## Cu4AuHf [F-43m], P = 2 GPa
PBEsol results
density of states within about 0.2 eV of the Fermi level: 0.525 states/eV per atom

## Zr2CuAl [I4/mmm]
rev-vdW-DF2 results
density of states within about 0.2 eV of the Fermi level: 0.705 states/eV per atom
mean Fermi velocity: 3.525 10⁵ m/s

## SrRuP [P4/nmm], -2.4% biaxial strain in the (001) plane
SCAN results
density of states within about 0.2 eV of the Fermi level: 0.490 states/eV per atom

## Ni3SnN [Pm-3m], -1.5% biaxial strain in the (111) plane
PBEsol results
density of states within about 0.2 eV of the Fermi level: 0.705 states/eV per atom
energy relative to the unstrained cell: 2.888 meV/atom
mean in-plane stress, positive in tension: -2.739 GPa